First-principles data

| crystal | symmetry | system | method | remark | result |
|---|---|---|---|---|---|
| FeZn2 | I4/mmm | (110) surface, 5.5 Å film | LDA | - | density of electronic states g(E) within roughly 0.2 eV on either side of the Fermi level 0.785 states/eV per atom; maximum local spin moment 2.617 μB |
| LaCoZn | P-62m | - | r2SCAN+rVV10 | - | density of electronic states g(E) within roughly 0.2 eV on either side of the Fermi level 0.660 states/eV per atom |
| Heusler NbCo2Al | Fm-3m | (110) surface, 8.3 Å film | HSE12s | - | density of electronic states g(E) within roughly 0.2 eV on either side of the Fermi level 0.374 states/eV per atom; spin polarisation in the vicinity of the Fermi level 30.19 %; maximum local spin moment 1.801 μB |
| Sr6RhSb2 | - | (10-10) film, about 8 Å thick (on the ordered crystal's own axes) | GGA-PBEsol | - | density of electronic states g(E) within roughly 0.2 eV on either side of the Fermi level 0.561 states/eV per atom |
| Y3CuAl3Ge2 | P-62m | (10-10) surface, 12.0 Å film | HSE06 | - | density of electronic states g(E) within roughly 0.2 eV on either side of the Fermi level 0.359 states/eV per atom |
| MnPt$_{2}$Ni$_{9}$ | - | slab cut parallel to the (0001) plane, film thickness ~12 Å, {111}-oriented with respect to the parent cubic axes | GGA-PBEsol | - | density of electronic states g(E) within roughly 0.2 eV on either side of the Fermi level 1.388 states/eV per atom; spin polarisation in the vicinity of the Fermi level -56.61 %; maximum local spin moment 3.391 μB |
| TaTe$_{5}$ | Cmcm | two-dimensional (2D) nanosheet, N = 2 layers | r2SCAN+D3(BJ) | - | density of electronic states g(E) within roughly 0.2 eV on either side of the Fermi level 0.425 states/eV per atom |
| (100) Ga$_{2}$Al$_{3}$O$_{8}$ surface | C2/m | film thickness 9.0 Å | HSE06 | - | density of electronic states g(E) within roughly 0.2 eV on either side of the Fermi level 0.391 states/eV per atom |
| (0001) Nb$_{3}$N$_{2}$ surface | R-3c | film thickness 10.3 Å | mBEEF | - | density of electronic states g(E) within roughly 0.2 eV on either side of the Fermi level 0.616 states/eV per atom |
| (110) V$_{2}$RhPd$_{2}$ surface | I4/mmm | film thickness 3.8 Å | GGA-PBEsol | - | density of electronic states g(E) within roughly 0.2 eV on either side of the Fermi level 1.196 states/eV per atom |
| LaRhAsO | P4/nmm | - | GGA-PBEsol | - | density of electronic states g(E) within roughly 0.2 eV on either side of the Fermi level 0.544 states/eV per atom; arithmetic mean of the Voigt and Reuss shear moduli 47.74 GPa; E$_{Hill}$ 123.7 GPa; elastic stiffness c11 189.3 GPa; elastic stiffness c12 63.06 GPa; elastic stiffness c13 75.74 GPa |
| Sn$_{2}$GeSi | Ama2 | - | HSE06 | - | density of electronic states g(E) within roughly 0.2 eV on either side of the Fermi level 0.040 states/eV per atom |
| TaMo | I4/mmm | (110) surface, 11.2 Å film | r2SCAN+SOC | - | density of electronic states g(E) within roughly 0.2 eV on either side of the Fermi level 0.967 states/eV per atom |
| (110) YAu$_{8}$Al$_{2}$ surface | C2/m | film thickness 12.1 Å | r²SCAN | - | density of electronic states g(E) within roughly 0.2 eV on either side of the Fermi level 0.326 states/eV per atom |
| Y$_{2}$Pd$_{2}$In | P4/mbm | - | r²SCAN | doubtful | density of electronic states g(E) within roughly 0.2 eV on either side of the Fermi level 0.440 states/eV per atom |
| (11-20) ScAl$_{2}$Si$_{2}$ surface | P-3m1 | film thickness 10.3 Å | LDA | - | density of electronic states g(E) within roughly 0.2 eV on either side of the Fermi level 0.373 states/eV per atom |
| (010) CaMgNi$_{2}$In$_{4}$ surface | Amm2 | film thickness 4.2 Å | GGA-PBEsol | - | density of electronic states g(E) within roughly 0.2 eV on either side of the Fermi level 0.590 states/eV per atom |
| (100) Ti$_{2}$Se surface | C2/m | film thickness 13.7 Å | GGA-PBEsol | - | density of electronic states g(E) within roughly 0.2 eV on either side of the Fermi level 1.117 states/eV per atom |
| (110) Sc$_{3}$GaO surface | Cmcm | film thickness 12.7 Å | GGA-PBEsol | - | density of electronic states g(E) within roughly 0.2 eV on either side of the Fermi level 0.879 states/eV per atom |
| Ti2STe3 | Pm | sheet, 1 layer | rMS-RPBEl | - | density of electronic states g(E) within roughly 0.2 eV on either side of the Fermi level 0.329 states/eV per atom |
| (100) Sr$_{2}$Ca$_{2}$Mg surface | I4/mmm | film thickness 4.2 Å | HSE06 | doubtful | density of electronic states g(E) within roughly 0.2 eV on either side of the Fermi level 1.167 states/eV per atom |
| BaIr$_{2}$GaSn | P4/nmm | - | r²SCAN | - | density of electronic states g(E) within roughly 0.2 eV on either side of the Fermi level 0.407 states/eV per atom |
| YbAl2Si2 | P-3m1 | - | GGA-PBEsol | doubtful | density of electronic states g(E) within roughly 0.2 eV on either side of the Fermi level 1.424 states/eV per atom |
| Pd$_{6}$Zn$_{2}$B | - | slab cut parallel to the (111) plane, thickness ≈ 9 Å, indices referred to the ordered cell, Ni substituted for the outermost Pd | r²SCAN | doubtful | density of electronic states g(E) within roughly 0.2 eV on either side of the Fermi level 0.676 states/eV per atom |
| (001) Ca$_{8}$PN$_{4}$ surface | F-43m | film thickness 15.7 Å | HSE06 | - | density of electronic states g(E) within roughly 0.2 eV on either side of the Fermi level 0.210 states/eV per atom |
| (10-10) Ba$_{2}$SrAu$_{6}$ surface | P6/mmm | film thickness 14.3 Å | r²SCAN | - | density of electronic states g(E) within roughly 0.2 eV on either side of the Fermi level 0.247 states/eV per atom |
| (110) TaAuAg surface | P4/nmm | film thickness 6.0 Å | r2SCAN+SOC | - | density of electronic states g(E) within roughly 0.2 eV on either side of the Fermi level 0.503 states/eV per atom |
| TaCo3 | I4/mmm | (100) surface, 5.4 Å film | r²SCAN | - | density of electronic states g(E) within roughly 0.2 eV on either side of the Fermi level 0.864 states/eV per atom; spin polarisation in the vicinity of the Fermi level -37.71 %; maximum local spin moment 1.906 μB |
| Ca$_{2}$YZn$_{3}$ | - | slab cut parallel to the (110) plane, thickness ≈ 8 Å, Sr substituted for the outermost Ca | GGA-PBEsol | - | density of electronic states g(E) within roughly 0.2 eV on either side of the Fermi level 0.991 states/eV per atom |
| (100) ZrAu$_{3}$ surface | Pmmn | film thickness 4.8 Å | mBEEF | doubtful | density of electronic states g(E) within roughly 0.2 eV on either side of the Fermi level 0.604 states/eV per atom |
| Ti4Fe | I4/m | (100) surface, 7.1 Å film | r²SCAN | - | density of electronic states g(E) within roughly 0.2 eV on either side of the Fermi level 1.268 states/eV per atom |
| ErTlSe$_{2}$ | R-3m | - | EV93 | - | density of electronic states g(E) within roughly 0.2 eV on either side of the Fermi level 1.529 states/eV per atom; avg. Fermi velocity v$_{F}$ 0.390 10⁵ m/s; spin polarisation in the vicinity of the Fermi level -93.22 %; maximum local spin moment 2.716 μB |